r²SCAN-D4/SMD//B3LYP-D4 with no outer waters and a literature proton hydration energy run on loss of H⁺ from [TaOF2(OH)2(H2O)]⁻ to give [TaOF2(OH)3]²⁻ in aqueous solution (remark: the same calculation in ωB97M-V/SMD missed its lab check; the method's mean absolute error on like measurements is 4.0 log units) finished: pKa at 25 °C = 11.6